DFT results

| Formula | Space group | System | Method | Remark | Result | measured |
|---|---|---|---|---|---|---|
| L10 PtMn | - | - | r2SCAN | doubtful: the run may have ended in a false, metastable or unconverged electronic or spin state | density of states within about 0.4 eV of the Fermi energy 0.356 states/eV per atom; maximum local spin moment 3.892 Bohr magnetons | ordered moment 4.3 μB (tetragonal, for Mn, 290 K) |
| half-Heusler ScPdSb | - | (110) in-plane biaxial strain of +2.25%, no out-of-plane cell relaxation | PBEsol | - | theoretical minimum vertical band gap 0.998 eV | - |
| VNbC | P2/m, no. 10 | - | PBE | - | density of states within about 0.2 eV of the Fermi energy 0.411 states/eV per atom | - |
| K2TaNbO6 | R3m, no. 160 | - | PBE | - | average volume per atom 13 A^3/atom | - |
| TiSiO4 | C2 | - | PBE | - | enthalpy of formation -2.9 eV atom⁻¹ | - |
| Co4GeSi3 | Pm | on the lattice of Pt4GeSi3 | SCAN | - | density of states within about 0.2 eV of the Fermi energy 0.771 states/eV per atom | - |
| Hg4SSeTe2 | Amm2, no. 38 | - | r2SCAN | doubtful: it includes the strain energy of another functional's geometry | enthalpy of formation -0.2 eV atom⁻¹ | - |
| CuNi4FeS8 | F-43m | - | r2SCAN | doubtful: it includes the strain energy of another functional's geometry | enthalpy of formation -0.4 eV atom⁻¹ | - |
| Ga3PAsSb | P3m1, no. 156 | (0001) in-plane biaxial strain of +0.75% | PBEsol | - | density of states within about 0.2 eV of the Fermi energy 0.033 states/eV per atom; elastic strain energy 1.051 meV per atom; average of the two in-plane principal stresses (tension taken as positive) 1.062 GPa | - |
| PbCd3Se4 | R3m, no. 160 | - | PBEsol | - | enthalpy of formation -0.5 eV atom⁻¹ | - |
| TaMoS2Se2 | P3m1 | at 1.5 GPa | SCAN | - | density of states within about 0.2 eV of the Fermi energy 0.419 states/eV per atom | - |
| MnAuZn2 | P4/mmm | - | PBEsol | - | theoretical band-gap energy 0.0 eV | - |
| Ge4SSeTe2 | Pm, no. 6 | - | PBEsol | doubtful: it includes the strain energy of another functional's geometry | enthalpy of formation -0.1 eV atom⁻¹ | - |
| Zr11VO24 | Pmm2 | +3% biaxial strain in the (001) plane, other dimensions held | PBE | - | theoretical band-gap energy 0.3 eV | - |
| PbSSe4 | Pmn21 | on the lattice of CdSSe4 | PBE0 | doubtful: the step to a band edge, which was taken from another method's bands, may not hold here | theoretical band-gap energy 0.0 eV | - |
| In2GaAlN4 | Cm, no. 8 | - | AM05 | - | electron band mass 0.10 m₀ | - |
| CoAg | P3m1, no. 156 | (0001) in-plane biaxial strain of -1% | LDA | - | density of states within about 0.2 eV of the Fermi energy 0.612 states/eV per atom; mean carrier speed at the Fermi energy 4.564 10⁵ m/s; spin polarization around the Fermi energy -47.48 %; maximum local spin moment 1.632 Bohr magnetons | - |
| HfSi5C6 | P3m1, no. 156 | - | PBEsol | - | density ρ 4.840 g/cm3; mean NN distance 1.911 Å; a 3.141 Å; cell parameter along the c axis 15.70 Å; avg. NN distance at the Hf site (4 neighbors) 2.099 Å | - |
| MoTe2 (molybdenum ditelluride) | - | sheet | PBE | - | theoretical band-gap energy 1.1 eV | - |
| ZrTi3O8 | P2, no. 3 | +1.6% strain along the [001] axis, no transverse cell relaxation | PBEsol | - | hole effective mass (harmonic mean over directions) 1.937 m₀; elastic strain energy 2.863 meV per atom; applied uniaxial stress (σ > 0 for tension) 5.358 GPa | - |
| Ba3Ti2SnO9 | Pmm2, no. 25 | - | r2SCAN | - | electron band mass 1.56 m₀ | - |
| Pb4SeTe3 | C2/m | - | r2SCAN | - | average volume per atom 33 A^3/atom | - |
| ZnMnSeS | P3m1, no. 156 | (0001) in-plane biaxial strain of -1.6% | PBE | - | out-of-plane strain ε⊥ for the (0001) orientation 1.266 % | - |
| FeCo2Mn2 | I4/mmm, no. 139 | - | MACE-MPA-0 (machine-learned potential) | - | lowest optical-branch frequency at the BZ center (negative for an imaginary mode) 99.61 1/cm | - |